DFT results

With DFT-PBEsol, we obtain for a rhombohedral In2O3(0001) slab (9.7 Å film) a ⟨dNN⟩ of 2.083 Å, a film thickness (nucleus to nucleus) of 7.364 Å and a separation of the closest pair of atoms of 1.994 Å.

Calculations on Ti2MoWC2N2 (space group Pm) with DFT-r2SCAN (remark: doubtful: it includes the strain energy of another functional's geometry) yield an energy relative to the composition-weighted average of TiWCN and TiMoCN in their P3m1 forms of -0.591 meV atom⁻¹.

With DFT-r2SCAN, we obtain for CdZn4S5 (space group R3m) a directional harmonic mean hole mass ⟨1/mh*⟩⁻¹ of 0.556 m_e.

Calculations on a Se-for-I substitution (SeI) in Na3Cl2I (space group P-3m1, No. 164) (1 in 4) with PBEsol0 yield a calculated width of the largest electronic gap close to EF of 2.842 eV, a calculated occupied-unoccupied gap of 0.000 eV and a max. atomic spin moment ms of 0.487 μ_B.